Simulation summary

cubic Co₂FeSi (space group #225) by PBEsol+DMFT -> maximum PM-phase persistent d-shell moment 2.482 μ_B, instantaneous d-shell moment (maximum over sites) 2.696 μ_B
monoclinic Ag₈In₂Sb (space group #12) by DFT-r2SCAN (remark: doubtful: it includes the strain energy of another functional's geometry) -> E_form 0.09 eV atom⁻¹
monoclinic MnSb₄Se₇ (space group #12), all spins aligned parallel by DFT-r2SCAN -> maximum local spin moment 4.391 μ_B
orthorhombic MnFeCo₂Ni (space group #42) by SevenNet-0 (machine-learned potential) (remark: doubtful: it relaxed to a cell whose proportions differ from the given one's by over 8%) -> E_form 0.04 eV atom⁻¹
Y2Zr6SO (space group Fm-3m) by DFT-r2SCAN -> density of electronic states g(E) within roughly 0.2 eV on either side of the Fermi level 0.595 states/eV per atom
RbAuF6 (space group R-3m) by DFT-PBEsol -> incompressibility 16 GPa
trigonal Ga₂Al₄P₃As₃ (space group #156) by MACE-MPA-0 (machine-learned potential) -> average volume per atom 22.2 Å³ per atom
orthorhombic CuHg₂GaSe₄ (space group #42) by PET-OMat-S (machine-learned potential) -> configurational energy (I4̄ ordering taken as zero) 12.30 meV per atom